silicon in No. 194, hexagonal-diamond structure, in shear on (0001) along [1-100], other stresses relaxed / DFT (r2SCAN) / shortest Si–Si bond length at peak stress among bonds present in the unstrained crystal 2.3 Å / longest Si–Si bond length at peak stress (bonds as defined in the unstrained crystal) 2.43 Å